single gas-phase pair of neutral Cr and Rb atoms, most stable electronic state found; scalar-relativistic r²SCAN; energy of the next electron configuration found above the lowest at 0.3 Å separation: 0.36 eV; energy of the next electron configuration found above the lowest at 0.35 Å separation: 0.06 eV; energy of the next electron configuration found above the lowest at 0.4 Å separation: 0.07 eV; energy of the next electron configuration found above the lowest at 0.45 Å separation: 0.65 eV; energy of the next electron configuration found above the lowest at 0.5 Å separation: 0.33 eV; energy of the next electron configuration found above the lowest at 0.6 Å separation: 0.76 eV
pristine rhodium (111) substrate, P atom (bonded to 3 H, and to Rh of the surface) of intact adsorbed PH3, θ = 1.01 nm⁻²; r²SCAN ΔSCF on r²SCAN+rVV10 geometries (remark: its lab check passed, but had no case like this; at best metastable, as a reacted form is lower); P 2p3/2 core-electron binding energy (CEBE) from E_F on a scale anchored to one measured line: 130.72 eV